tetragonal Ta3WC3 (P4/nmm, No. 129) (element: C, temperature: 1600, vacancies: 2) was studied in PET-MAD, by classical dynamics (remark: an upper limit), where its log10 C self-diffusivity (or upper limit) in MD simulations with a universal machine-learned force field at T = 1600 K and 2% C-site vacancy concentration equals -8.03 cm²/s.